Relaxed structures from a DFT study of Mo((CH3)3CN)2Cl2 adsorbed on Mo(110) precovered with 2.3 (CH3)3CN per nm²

They can include metastable forms and reference structures, such as a clean host or a free molecule. Learned potentials proposed many of the starting structures, and made any amorphous part.

A slab (C24Cl2H54Mo101N6), relaxed in rev-vdW-DF2 with the first 50 atoms held:
187
Lattice="13.6343 0 0 -4.5448 12.8545 0 0 0 25" pbc="T T F"
Mo 0 0 6
Mo 2.727 0 6
Mo 5.454 0 6
Mo 8.181 0 6
Mo 10.907 0 6
Mo -0.909 2.571 6
Mo 1.818 2.571 6
Mo 4.545 2.571 6
Mo 7.272 2.571 6
Mo 9.998 2.571 6
Mo -1.818 5.142 6
Mo 0.909 5.142 6
Mo 3.636 5.142 6
Mo 6.363 5.142 6
Mo 9.089 5.142 6
Mo -2.727 7.713 6
Mo 0 7.713 6
Mo 2.727 7.713 6
Mo 5.454 7.713 6
Mo 8.181 7.713 6
Mo -3.636 10.284 6
Mo -0.909 10.284 6
Mo 1.818 10.284 6
Mo 4.545 10.284 6
Mo 7.272 10.284 6
Mo 0.909 1.286 8.226
Mo 3.636 1.286 8.226
Mo 6.363 1.286 8.226
Mo 9.089 1.286 8.226
Mo 11.816 1.286 8.226
Mo 0 3.856 8.226
Mo 2.727 3.856 8.226
Mo 5.454 3.856 8.226
Mo 8.181 3.856 8.226
Mo 10.907 3.856 8.226
Mo -0.909 6.427 8.226
Mo 1.818 6.427 8.226
Mo 4.545 6.427 8.226
Mo 7.272 6.427 8.226
Mo 9.999 6.427 8.226
Mo -1.818 8.998 8.226
Mo 0.909 8.998 8.226
Mo 3.636 8.998 8.226
Mo 6.363 8.998 8.226
Mo 9.089 8.998 8.226
Mo -2.727 11.569 8.226
Mo 0 11.569 8.226
Mo 2.727 11.569 8.226
Mo 5.454 11.569 8.226
Mo 8.181 11.569 8.226
Mo 8.151 0.011 10.443
Mo 1.82 2.565 10.446
Mo 10.016 2.572 10.438
Mo -1.805 5.11 10.421
Mo 9.101 5.136 10.438
Mo 3.649 5.159 10.4
Mo 8.172 7.706 10.435
Mo 1.828 10.29 10.419
Mo 0.894 12.825 10.44
Mo 9.083 12.817 10.425
Mo 2.731 0.009 10.459
Mo 10.878 0.017 10.468
Mo -0.887 2.55 10.464
Mo 4.516 2.588 10.454
Mo 7.296 2.575 10.452
Mo 0.92 5.136 10.476
Mo 6.349 5.144 10.457
Mo -0.009 7.712 10.474
Mo 2.729 7.714 10.482
Mo 5.463 7.72 10.484
Mo 10.905 7.697 10.473
Mo -3.637 10.282 10.479
Mo -0.915 10.273 10.483
Mo 4.524 10.305 10.498
Mo 7.268 10.288 10.452
Mo 6.318 1.268 12.506
Mo 8.17 3.871 12.549
Mo 10.959 3.861 12.535
Mo 0.885 1.249 12.628
Mo 11.874 1.26 12.586
Mo 0.056 3.86 12.631
Mo 2.8 3.933 12.647
Mo 5.423 3.883 12.638
Mo -0.88 6.387 12.609
Mo 1.927 6.395 12.619
Mo 7.353 6.412 12.598
Mo 10.008 6.461 12.551
Mo 3.541 9.043 12.624
Mo 9.127 8.993 12.649
Mo 5.485 11.532 12.591
Mo -2.748 11.555 12.649
Mo 0.024 11.567 12.582
Mo 8.123 11.58 12.638
Mo 3.539 1.325 12.663
Mo 4.581 6.429 12.684
Mo -1.789 8.934 12.672
Mo 0.902 9.01 12.658
Mo 6.34 8.954 12.662
Mo 9.171 1.363 12.785
Mo 2.765 11.548 12.884
N 1.807 2.6 13.925
N 9.459 10.596 13.931
N 6.021 7.277 13.96
N -0.401 7.937 13.96
Cl 4.695 0.329 14.695
Mo 7.374 0.874 14.712
N 9.144 1.654 14.773
H 11.141 3.626 14.769
H 1.131 5.991 14.909
N 2.93 11.797 14.87
Cl 6.353 3.216 14.963
H 0.154 4.347 14.964
H -2.492 12.265 15.037
H 9.507 4.304 15.187
H 2.871 4.716 15.207
H -1.325 5.674 15.175
H 3.621 9.235 15.172
H -1.785 10.638 15.199
H 11.707 1.299 15.304
H 8.362 6.935 15.293
H 1.928 7.532 15.307
C 1.705 2.875 15.408
H 7.453 5.405 15.412
C 6.191 7.183 15.446
C -0.26 7.57 15.407
H 6.885 9.241 15.426
H 1.892 9.468 15.449
C 9.693 10.69 15.402
H -0.45 2.757 15.5
C 10.336 3.676 15.545
H 10.378 8.651 15.509
H 8.585 12.549 15.524
C 1.097 6.874 15.577
C -2.561 11.312 15.59
C 0.337 3.501 15.657
H 5.001 5.383 15.697
H -2.359 7.007 15.707
H 3.803 3.304 15.761
C 2.832 3.813 15.839
C 7.499 6.443 15.768
C -1.357 6.572 15.812
H 4.064 6.896 15.805
H 0.041 9.694 15.845
C 9.867 2.264 15.903
C 2.876 9.608 15.901
H 7.615 11.115 15.895
H 5.244 11.217 15.944
H 0.987 0.918 15.993
C 6.239 8.589 16.035
H 8.693 8.857 16.012
H 5.244 9.03 16.04
C 9.684 9.31 16.049
C 8.607 11.57 16.022
C 5.02 6.417 16.063
H 2.757 1.124 16.171
C 11.091 1.401 16.218
C 3.083 11.088 16.151
C 1.784 1.618 16.265
C -0.357 8.795 16.332
H 10.799 4.169 16.416
H 10.809 0.391 16.53
H 1.253 6.51 16.606
H -1.397 8.997 16.608
H -2.335 11.528 16.648
H 0.253 3.904 16.68
C 4.48 11.36 16.723
H 2.956 9.011 16.824
H 1.008 11.416 16.785
H 2.689 4.135 16.884
H -1.217 6.261 16.862
H 7.666 6.422 16.858
H 11.706 1.86 17.008
H 8.16 3.115 16.982
C 8.957 2.376 17.143
H 6.615 8.578 17.071
H 9.995 9.374 17.105
H 8.792 11.72 17.099
H 4.544 12.393 17.084
H 5.114 6.393 17.162
C 2.026 11.587 17.158
H 1.644 1.896 17.324
H 0.209 8.624 17.262
H 2.143 12.669 17.342
H 8.49 1.409 17.39
H 4.697 10.69 17.569
H 9.547 2.689 18.018
H 2.142 11.069 18.124

A slab (C24Cl2H54Mo101N6), relaxed in rev-vdW-DF2 with the first 50 atoms held:
187
Lattice="13.6343 0 0 -4.5448 12.8545 0 0 0 25" pbc="T T F"
Mo 0 0 6
Mo 2.727 0 6
Mo 5.454 0 6
Mo 8.181 0 6
Mo 10.907 0 6
Mo -0.909 2.571 6
Mo 1.818 2.571 6
Mo 4.545 2.571 6
Mo 7.272 2.571 6
Mo 9.998 2.571 6
Mo -1.818 5.142 6
Mo 0.909 5.142 6
Mo 3.636 5.142 6
Mo 6.363 5.142 6
Mo 9.089 5.142 6
Mo -2.727 7.713 6
Mo 0 7.713 6
Mo 2.727 7.713 6
Mo 5.454 7.713 6
Mo 8.181 7.713 6
Mo -3.636 10.284 6
Mo -0.909 10.284 6
Mo 1.818 10.284 6
Mo 4.545 10.284 6
Mo 7.272 10.284 6
Mo 0.909 1.286 8.226
Mo 3.636 1.286 8.226
Mo 6.363 1.286 8.226
Mo 9.089 1.286 8.226
Mo 11.816 1.286 8.226
Mo 0 3.856 8.226
Mo 2.727 3.856 8.226
Mo 5.454 3.856 8.226
Mo 8.181 3.856 8.226
Mo 10.907 3.856 8.226
Mo -0.909 6.427 8.226
Mo 1.818 6.427 8.226
Mo 4.545 6.427 8.226
Mo 7.272 6.427 8.226
Mo 9.999 6.427 8.226
Mo -1.818 8.998 8.226
Mo 0.909 8.998 8.226
Mo 3.636 8.998 8.226
Mo 6.363 8.998 8.226
Mo 9.089 8.998 8.226
Mo -2.727 11.569 8.226
Mo 0 11.569 8.226
Mo 2.727 11.569 8.226
Mo 5.454 11.569 8.226
Mo 8.181 11.569 8.226
Mo 8.159 0.024 10.439
Mo 1.807 2.577 10.442
Mo 4.526 2.585 10.412
Mo 7.307 2.582 10.443
Mo 12.72 2.562 10.439
Mo 3.617 5.144 10.428
Mo 9.089 5.14 10.411
Mo 2.735 7.713 10.441
Mo -0.9 10.298 10.419
Mo 1.823 10.269 10.444
Mo 7.248 10.3 10.408
Mo 0.914 12.828 10.436
Mo -0.001 -0.001 10.475
Mo 2.707 0.014 10.46
Mo 10.875 0.011 10.489
Mo 10.006 2.584 10.457
Mo 0.907 5.141 10.479
Mo 11.814 5.138 10.482
Mo 6.351 5.152 10.462
Mo -2.708 7.704 10.474
Mo 0.004 7.71 10.477
Mo 5.452 7.714 10.476
Mo 8.177 7.722 10.479
Mo 4.522 10.309 10.493
Mo 9.99 10.287 10.475
Mo 6.319 1.302 12.487
Mo -0.035 11.547 12.526
Mo 3.593 1.323 12.622
Mo 11.779 1.344 12.574
Mo 2.776 3.818 12.609
Mo 0.008 3.86 12.649
Mo 5.402 3.93 12.572
Mo 8.185 3.883 12.582
Mo 10.916 3.865 12.593
Mo 1.823 6.404 12.645
Mo 7.332 6.437 12.62
Mo 10.004 6.443 12.636
Mo -1.821 9.002 12.626
Mo 0.91 8.977 12.569
Mo 3.575 9.011 12.576
Mo 8.995 9.065 12.586
Mo -2.688 11.51 12.627
Mo 5.468 11.563 12.583
Mo 0.89 1.246 12.667
Mo -0.933 6.447 12.694
Mo 4.567 6.472 12.676
Mo 6.358 9.021 12.68
Mo 8.165 11.578 12.68
Mo 9.115 1.312 12.897
Mo 2.683 11.542 12.877
N 1.436 4.724 13.919
N -2.3 7.437 13.965
N 5.947 7.36 13.972
N -4.027 12.433 13.955
Mo 7.138 0.697 14.74
Cl 6.661 3.415 14.681
Cl 4.609 0.943 14.934
N 8.942 1.385 14.889
H 9.03 8.244 14.898
N 2.492 11.617 14.874
H 1.172 9.23 15.048
H 10.173 9.624 15.011
H 8.092 6.554 15.149
H 2.943 8.992 15.133
H 11.049 3.096 15.231
H 2.612 6.623 15.268
H 7.252 9.3 15.278
H 12.934 1.474 15.435
H 1.06 1.705 15.414
C 1.475 4.798 15.406
H 0.867 6.857 15.438
C -2.57 7.706 15.409
H 7.499 11.771 15.392
C -4.076 12.5 15.448
H 9.501 3.933 15.533
H 3.581 4.249 15.522
H -0.645 5.037 15.523
C 6.119 7.451 15.462
C 9.884 8.665 15.465
H -1.048 9.256 15.502
H 5.516 9.528 15.514
H 9.925 5.878 15.614
H -2.38 11.116 15.604
H 2.49 2.871 15.675
H -0.142 3.36 15.723
C 2.064 9.353 15.695
H 11.207 0.624 15.826
C 0.249 1.096 15.841
C 1.716 6.25 15.78
C 6.377 8.913 15.818
C 10.211 3.204 15.947
C 2.616 3.926 15.944
H 4.609 5.964 15.899
C 7.286 6.556 15.9
H 8.679 10.576 15.945
H -1.969 12.809 15.915
C 0.121 4.389 15.973
H 6.953 5.518 16.02
C 8.417 11.632 15.985
H 4.048 7.655 16.084
C -1.383 8.389 16.094
C 2.237 10.808 16.083
H 0.09 11.211 16.135
C -2.743 12.047 16.06
C 9.51 1.87 16.162
C 10.7 6.428 16.159
C 4.891 6.975 16.223
H -0.54 7.7 16.214
H 11.564 5.769 16.276
H 9.545 8.841 16.498
H 4.372 10.758 16.52
C 10.512 0.826 16.643
H 1.925 8.723 16.585
C 0.959 11.268 16.805
H 0.251 1.231 16.936
H 10.614 3.595 16.896
H 1.844 6.38 16.868
H 7.706 6.902 16.857
H 6.544 9.045 16.901
H 5.471 12.737 16.904
H 7.778 2.933 17.018
H 2.672 4.002 17.043
C 3.427 10.938 17.046
H 8.196 11.888 17.034
H 0.095 4.51 17.07
H -1.678 8.744 17.095
H -2.866 11.877 17.143
C 8.405 2.055 17.224
H 10.317 6.668 17.164
H 1.048 12.306 17.16
H 7.753 1.163 17.287
H 5.118 6.936 17.302
H 11.077 1.19 17.517
H 3.463 11.945 17.485
H 0.774 10.623 17.679
H 3.336 10.213 17.871
H 8.86 2.183 18.219

A slab (C24Cl2H54Mo101N6), relaxed in rev-vdW-DF2 with the first 50 atoms held:
187
Lattice="13.6343 0 0 -4.5448 12.8545 0 0 0 25" pbc="T T F"
Mo 0 0 6
Mo 2.727 0 6
Mo 5.454 0 6
Mo 8.181 0 6
Mo 10.907 0 6
Mo -0.909 2.571 6
Mo 1.818 2.571 6
Mo 4.545 2.571 6
Mo 7.272 2.571 6
Mo 9.998 2.571 6
Mo -1.818 5.142 6
Mo 0.909 5.142 6
Mo 3.636 5.142 6
Mo 6.363 5.142 6
Mo 9.089 5.142 6
Mo -2.727 7.713 6
Mo 0 7.713 6
Mo 2.727 7.713 6
Mo 5.454 7.713 6
Mo 8.181 7.713 6
Mo -3.636 10.284 6
Mo -0.909 10.284 6
Mo 1.818 10.284 6
Mo 4.545 10.284 6
Mo 7.272 10.284 6
Mo 0.909 1.286 8.226
Mo 3.636 1.286 8.226
Mo 6.363 1.286 8.226
Mo 9.089 1.286 8.226
Mo 11.816 1.286 8.226
Mo 0 3.856 8.226
Mo 2.727 3.856 8.226
Mo 5.454 3.856 8.226
Mo 8.181 3.856 8.226
Mo 10.907 3.856 8.226
Mo -0.909 6.427 8.226
Mo 1.818 6.427 8.226
Mo 4.545 6.427 8.226
Mo 7.272 6.427 8.226
Mo 9.999 6.427 8.226
Mo -1.818 8.998 8.226
Mo 0.909 8.998 8.226
Mo 3.636 8.998 8.226
Mo 6.363 8.998 8.226
Mo 9.089 8.998 8.226
Mo -2.727 11.569 8.226
Mo 0 11.569 8.226
Mo 2.727 11.569 8.226
Mo 5.454 11.569 8.226
Mo 8.181 11.569 8.226
Mo 8.159 0.025 10.438
Mo 1.808 2.576 10.444
Mo 4.525 2.585 10.413
Mo 7.308 2.584 10.441
Mo 12.72 2.561 10.44
Mo 3.616 5.143 10.428
Mo 9.089 5.14 10.41
Mo 2.734 7.713 10.44
Mo -0.9 10.297 10.42
Mo 1.823 10.268 10.443
Mo 7.248 10.299 10.407
Mo 0.913 12.829 10.435
Mo 2.706 0.013 10.46
Mo 10.876 0.01 10.489
Mo 10.006 2.583 10.457
Mo 0.907 5.14 10.478
Mo 11.815 5.137 10.481
Mo 6.351 5.152 10.463
Mo -2.708 7.703 10.474
Mo 0.004 7.709 10.478
Mo 5.452 7.714 10.474
Mo 8.176 7.721 10.479
Mo 4.522 10.309 10.491
Mo 9.99 10.286 10.475
Mo -4.545 12.852 10.476
Mo 6.32 1.304 12.483
Mo -0.039 11.548 12.524
Mo 3.594 1.323 12.629
Mo 11.778 1.342 12.577
Mo 2.774 3.817 12.611
Mo 0.006 3.857 12.65
Mo 5.403 3.93 12.573
Mo 8.187 3.882 12.583
Mo 10.915 3.861 12.592
Mo 1.823 6.402 12.644
Mo 7.329 6.437 12.62
Mo 10.001 6.437 12.631
Mo -1.823 8.997 12.629
Mo 0.91 8.975 12.574
Mo 3.578 9.012 12.573
Mo 8.994 9.063 12.586
Mo -2.688 11.507 12.629
Mo 5.466 11.564 12.582
Mo 0.889 1.243 12.671
Mo -0.934 6.442 12.693
Mo 4.564 6.471 12.674
Mo 6.358 9.024 12.678
Mo 8.166 11.579 12.68
Mo 9.114 1.306 12.899
Mo 2.677 11.54 12.87
N 1.432 4.728 13.919
N -2.301 7.428 13.964
N 5.941 7.367 13.968
N -4.025 12.428 13.958
Mo 7.115 0.694 14.738
Cl 6.675 3.417 14.679
N 8.927 1.358 14.889
H 8.998 8.16 14.873
N 2.454 11.614 14.865
Cl 4.594 0.978 14.954
H 0.986 9.326 15.015
H 10.111 9.566 15.002
H 2.737 8.955 15.074
H 8.02 6.476 15.22
H 11.009 3.081 15.269
H 2.558 6.651 15.285
H 7.32 9.265 15.264
H 1.097 1.68 15.438
C 1.462 4.799 15.407
H 0.806 6.842 15.435
C -2.606 7.662 15.407
H 5.596 9.589 15.447
H 7.516 11.74 15.395
H 12.967 1.463 15.469
H 3.579 4.295 15.532
H -0.662 5 15.525
H 9.904 5.821 15.529
C 6.088 7.481 15.458
C 9.833 8.601 15.452
C -4.061 12.48 15.453
H 9.459 3.89 15.628
H -1.117 9.235 15.581
H -2.396 11.062 15.585
H 2.515 2.894 15.671
H -0.13 3.33 15.696
C 1.894 9.369 15.653
H 11.216 0.609 15.79
C 1.666 6.255 15.785
C 6.415 8.936 15.788
C 0.283 1.074 15.863
C 2.619 3.95 15.947
H 4.504 6.081 15.91
C 7.193 6.534 15.944
H -1.941 12.748 15.885
C 10.182 3.154 16.002
C 0.114 4.359 15.965
H 4.007 7.801 15.982
H 8.7 10.562 15.975
C 8.432 11.616 15.994
C -2.729 12.003 16.045
H 6.8 5.518 16.072
C 10.657 6.363 16.115
C -1.448 8.345 16.137
C 2.175 10.8 16.065
C 9.497 1.806 16.175
H 11.523 5.708 16.241
C 4.815 7.095 16.195
H 0.054 11.305 16.204
H -0.596 7.668 16.258
H 4.313 10.609 16.434
H 1.718 8.733 16.532
H 9.477 8.767 16.481
C 10.511 0.756 16.612
C 0.951 11.322 16.836
H 5.485 12.645 16.817
H 1.78 6.387 16.875
H 7.601 6.875 16.909
H 6.56 9.085 16.872
H 0.293 1.196 16.959
H 10.596 3.511 16.959
H 2.665 4.02 17.047
C 3.398 10.829 16.995
H 8.204 11.887 17.038
H 7.745 2.812 17.056
H 0.084 4.46 17.063
H 10.24 6.573 17.113
H -1.773 8.664 17.142
H -2.838 11.838 17.13
C 8.392 1.944 17.243
H 1.103 12.356 17.186
H 7.763 1.035 17.292
H 4.997 7.105 17.283
H 11.065 1.082 17.508
H 3.508 11.817 17.462
H 0.773 10.688 17.719
H 3.288 10.084 17.8
H 8.847 2.065 18.239

A slab (C24Cl2H54Mo101N6), relaxed in rev-vdW-DF2 with the first 50 atoms held:
187
Lattice="13.6343 0 0 -4.5448 12.8545 0 0 0 25" pbc="T T F"
Mo 0 0 6
Mo 2.727 0 6
Mo 5.454 0 6
Mo 8.181 0 6
Mo 10.907 0 6
Mo -0.909 2.571 6
Mo 1.818 2.571 6
Mo 4.545 2.571 6
Mo 7.272 2.571 6
Mo 9.998 2.571 6
Mo -1.818 5.142 6
Mo 0.909 5.142 6
Mo 3.636 5.142 6
Mo 6.363 5.142 6
Mo 9.089 5.142 6
Mo -2.727 7.713 6
Mo 0 7.713 6
Mo 2.727 7.713 6
Mo 5.454 7.713 6
Mo 8.181 7.713 6
Mo -3.636 10.284 6
Mo -0.909 10.284 6
Mo 1.818 10.284 6
Mo 4.545 10.284 6
Mo 7.272 10.284 6
Mo 0.909 1.286 8.226
Mo 3.636 1.286 8.226
Mo 6.363 1.286 8.226
Mo 9.089 1.286 8.226
Mo 11.816 1.286 8.226
Mo 0 3.856 8.226
Mo 2.727 3.856 8.226
Mo 5.454 3.856 8.226
Mo 8.181 3.856 8.226
Mo 10.907 3.856 8.226
Mo -0.909 6.427 8.226
Mo 1.818 6.427 8.226
Mo 4.545 6.427 8.226
Mo 7.272 6.427 8.226
Mo 9.999 6.427 8.226
Mo -1.818 8.998 8.226
Mo 0.909 8.998 8.226
Mo 3.636 8.998 8.226
Mo 6.363 8.998 8.226
Mo 9.089 8.998 8.226
Mo -2.727 11.569 8.226
Mo 0 11.569 8.226
Mo 2.727 11.569 8.226
Mo 5.454 11.569 8.226
Mo 8.181 11.569 8.226
Mo 0.008 0.032 10.436
Mo 5.474 0.023 10.442
Mo 10.909 0.022 10.447
Mo -0.894 2.567 10.424
Mo 6.367 5.144 10.383
Mo 2.725 7.71 10.418
Mo -3.624 10.275 10.447
Mo 4.537 10.256 10.421
Mo -1.812 12.833 10.443
Mo 10.027 2.548 10.49
Mo 1.836 2.575 10.472
Mo 4.537 2.571 10.473
Mo 7.298 2.565 10.47
Mo 0.911 5.144 10.484
Mo 3.639 5.143 10.478
Mo 9.082 5.145 10.457
Mo 11.815 5.136 10.467
Mo -0.011 7.711 10.479
Mo 5.47 7.684 10.453
Mo 8.173 7.709 10.493
Mo 10.881 7.705 10.457
Mo -0.925 10.292 10.468
Mo 1.794 10.303 10.452
Mo 7.258 10.264 10.473
Mo 3.635 12.848 10.454
Mo 8.164 3.852 12.549
Mo 3.568 8.938 12.497
Mo 8.205 11.578 12.474
Mo 6.455 1.232 12.613
Mo 0.944 1.261 12.578
Mo 0.024 3.884 12.628
Mo 5.504 3.886 12.604
Mo 10.906 3.879 12.579
Mo 4.569 6.417 12.568
Mo 10.026 6.415 12.65
Mo 0.959 8.953 12.569
Mo 5.372 11.523 12.574
Mo 2.655 11.57 12.623
Mo 3.663 1.288 12.651
Mo 2.785 3.848 12.682
Mo 1.818 6.396 12.66
Mo 7.263 6.432 12.655
Mo -0.947 6.481 12.663
Mo 9.1 8.943 12.737
Mo -1.782 8.993 12.664
Mo 6.253 9.079 12.741
Mo -2.711 11.552 12.657
Mo -0.019 11.603 12.663
Mo 9.123 1.26 12.787
Mo 11.785 1.332 12.78
N 4.226 2.879 13.943
N 0.412 5.507 13.95
N 8.605 7.295 14.01
N -1.305 10.625 13.984
N 5.746 10.397 14.442
N 10.342 1.049 14.562
Cl 9.039 10.711 14.632
Mo 6.816 12.142 14.566
H 2.924 10.469 14.682
Cl -0.219 1.054 14.81
H 8.957 3.414 15.007
H 10.737 3.668 15.034
H 3.913 8.314 14.986
H 6.021 1.286 15.079
H 1.952 3.83 15.21
H 7.562 5.069 15.17
H 3.74 12.012 15.165
H 6.689 2.945 15.268
C 4.511 2.811 15.411
H 5.068 4.901 15.44
C 0.567 5.471 15.433
H 10.144 5.678 15.354
H 2.523 6.443 15.395
H 6.399 6.395 15.36
H 0.926 10.034 15.385
C 8.471 7.034 15.487
H -0.895 8.447 15.526
C -1.165 10.587 15.481
C 3.548 10.974 15.464
H 0.667 11.794 15.49
H -2.338 12.449 15.531
C 5.914 2.251 15.625
C 9.876 3.251 15.598
H 1.161 7.566 15.599
C 4.847 10.184 15.633
H 3.812 0.822 15.734
H 0.31 3.338 15.653
C 7.364 6.004 15.719
H -1.258 6.589 15.721
H -2.587 8.991 15.652
H 8.036 1.111 15.792
H 2.503 2.008 15.834
C 1.083 4.098 15.83
H 7.329 8.852 15.753
C 0.302 10.816 15.849
C 10.1 1.775 15.861
H -1.449 4.834 15.884
C 1.54 6.57 15.879
C 4.472 8.717 15.854
C 9.785 6.481 16.01
H 10.546 7.262 16.032
H 5.353 8.08 16.002
C -1.558 9.202 15.969
C 3.555 1.829 16.082
C 4.479 4.206 16.052
H 3.47 4.611 16.141
C -0.785 5.68 16.101
C -2.057 11.626 16.199
C 8.1 8.283 16.285
H 2.942 10.973 16.384
C 8.835 1.222 16.532
H 9.787 3.808 16.542
H 8.965 8.936 16.451
H 12.11 2.285 16.617
H -2.982 11.168 16.568
H 6.087 2.041 16.693
H 3.82 8.629 16.739
H 7.268 5.767 16.792
H 5.949 11.723 16.771
C 11.243 1.676 16.895
H 1.376 4.057 16.892
C 5.591 10.681 16.89
H 0.435 10.766 16.943
H 9.012 0.25 17.005
H 11.591 0.641 17.047
H 9.668 6.086 17.033
H 1.684 6.542 16.973
H 4.921 4.166 17.061
H -1.501 9.133 17.069
H 6.456 10.05 17.126
H -1.529 12.047 17.067
H 3.672 1.855 17.178
H -0.672 5.767 17.195
H 8.495 1.917 17.317
H 7.71 7.987 17.273
H 4.92 10.691 17.764
H 10.866 2.039 17.865

A slab (C24Cl2H54Mo101N6), relaxed in rev-vdW-DF2 with the first 50 atoms held:
187
Lattice="13.6343 0 0 -4.5448 12.8545 0 0 0 25" pbc="T T F"
Mo 0 0 6
Mo 2.727 0 6
Mo 5.454 0 6
Mo 8.181 0 6
Mo 10.907 0 6
Mo -0.909 2.571 6
Mo 1.818 2.571 6
Mo 4.545 2.571 6
Mo 7.272 2.571 6
Mo 9.998 2.571 6
Mo -1.818 5.142 6
Mo 0.909 5.142 6
Mo 3.636 5.142 6
Mo 6.363 5.142 6
Mo 9.089 5.142 6
Mo -2.727 7.713 6
Mo 0 7.713 6
Mo 2.727 7.713 6
Mo 5.454 7.713 6
Mo 8.181 7.713 6
Mo -3.636 10.284 6
Mo -0.909 10.284 6
Mo 1.818 10.284 6
Mo 4.545 10.284 6
Mo 7.272 10.284 6
Mo 0.909 1.286 8.226
Mo 3.636 1.286 8.226
Mo 6.363 1.286 8.226
Mo 9.089 1.286 8.226
Mo 11.816 1.286 8.226
Mo 0 3.856 8.226
Mo 2.727 3.856 8.226
Mo 5.454 3.856 8.226
Mo 8.181 3.856 8.226
Mo 10.907 3.856 8.226
Mo -0.909 6.427 8.226
Mo 1.818 6.427 8.226
Mo 4.545 6.427 8.226
Mo 7.272 6.427 8.226
Mo 9.999 6.427 8.226
Mo -1.818 8.998 8.226
Mo 0.909 8.998 8.226
Mo 3.636 8.998 8.226
Mo 6.363 8.998 8.226
Mo 9.089 8.998 8.226
Mo -2.727 11.569 8.226
Mo 0 11.569 8.226
Mo 2.727 11.569 8.226
Mo 5.454 11.569 8.226
Mo 8.181 11.569 8.226
Mo 4.545 2.58 10.424
Mo 9.996 2.59 10.438
Mo 12.715 2.568 10.417
Mo 3.63 5.133 10.439
Mo 9.086 5.134 10.402
Mo 2.735 7.715 10.438
Mo -0.91 10.291 10.423
Mo 1.819 10.266 10.445
Mo 7.271 10.309 10.421
Mo 10.005 10.26 10.435
Mo 2.704 0.009 10.474
Mo 8.148 0.02 10.45
Mo 10.869 0.026 10.464
Mo 1.824 2.555 10.486
Mo 7.299 2.562 10.469
Mo -1.814 5.141 10.475
Mo 0.911 5.136 10.477
Mo 6.359 5.139 10.481
Mo -2.711 7.699 10.476
Mo 0.005 7.71 10.48
Mo 5.456 7.716 10.47
Mo 8.177 7.714 10.475
Mo 4.523 10.315 10.487
Mo 0.906 12.84 10.462
Mo 9.085 12.852 10.451
Mo 0.027 11.483 12.504
Mo 8.147 11.568 12.548
Mo 0.807 1.314 12.648
Mo 6.267 1.252 12.554
Mo 11.858 1.308 12.574
Mo 2.809 3.832 12.617
Mo 5.442 3.9 12.599
Mo 8.222 3.878 12.602
Mo 10.93 3.862 12.557
Mo 1.838 6.429 12.645
Mo 7.338 6.438 12.627
Mo 9.981 6.421 12.617
Mo -1.84 8.991 12.639
Mo 0.911 8.956 12.595
Mo 3.558 9.009 12.575
Mo 6.344 9.011 12.646
Mo 9.033 9.077 12.579
Mo 5.461 11.549 12.566
Mo -2.709 11.576 12.616
Mo 0.03 3.9 12.651
Mo -0.948 6.446 12.702
Mo 4.578 6.468 12.671
Mo 3.521 1.27 12.798
Mo 9.154 1.31 12.815
Mo 2.681 11.536 12.951
N 1.471 4.789 13.913
N 1.988 0.3 14.029
N -2.351 7.42 13.972
N 5.975 7.413 13.955
Mo 7.416 0.731 14.75
N 9.278 1.222 14.816
Cl 6.953 3.507 14.756
H 8.919 8.089 14.828
Cl 4.928 1.141 14.902
H 11.883 2.119 15.041
H -2.136 10.669 15.035
H 9.103 11.521 14.976
N 2.594 11.676 14.963
H 5.785 9.806 15.219
H 9.71 5.654 15.325
H 1.944 9.048 15.277
H 9.99 9.467 15.274
H 0.491 10.062 15.314
C 1.518 4.807 15.401
C 10.902 7.495 15.419
C 5.979 7.647 15.434
H 7.459 9.279 15.38
H 6.747 12.506 15.402
H 13.32 0.346 15.484
H 0.29 3.022 15.507
H 2.898 3.132 15.471
H 10.713 3.365 15.54
H 3.696 4.703 15.456
H 0.506 6.702 15.488
H 2.261 6.841 15.471
H 3.874 8.16 15.458
C 9.707 8.437 15.529
H -0.818 11.739 15.513
C -2.75 12.714 15.457
H -0.609 4.54 15.639
H 7.832 6.5 15.618
C 6.442 9.081 15.732
C -1.867 11.496 15.716
C -4.217 12.33 15.668
C 11.17 2.407 15.838
H 4.235 6.446 15.778
H -1.095 8.872 15.79
C 0.32 4.033 15.938
C 2.829 4.158 15.854
H 11.379 5.434 15.892
C 10.512 6.105 15.936
C 1.43 6.252 15.872
C 1.375 9.762 15.897
C 10.098 1.347 16.026
C 4.566 7.472 15.967
H 6.383 5.634 16.146
C 6.872 6.616 16.133
C 2.228 10.982 16.226
C -1.61 8.052 16.299
H 4.216 10.109 16.282
C 6.198 12.838 16.298
H 1.441 1.787 16.413
C 2.099 0.921 16.523
H 3.139 1.259 16.509
H 9.272 8.439 16.541
H 5.43 12.088 16.509
H -0.876 7.281 16.555
H 9.252 11.976 16.7
H 11.744 2.557 16.766
H 1.045 9.249 16.814
H 6.402 9.287 16.816
H -1.964 11.139 16.754
H 0.471 12.185 16.83
H 8.756 2.748 17.038
H 0.346 3.958 17.039
H 2.899 4.128 16.954
H 10.169 6.163 16.982
H 1.441 6.323 16.974
C 3.489 10.532 16.974
H 11.439 0.034 17.15
H 4.519 7.658 17.052
C 9.201 1.756 17.209
H 7.067 6.921 17.174
H -2.029 8.437 17.243
C 1.461 11.904 17.196
H 8.388 1.026 17.357
H 2.028 12.828 17.397
H 1.904 0.48 17.514
H 3.95 11.377 17.504
H 3.23 9.77 17.726
H 9.783 1.788 18.144
H 1.338 11.386 18.161
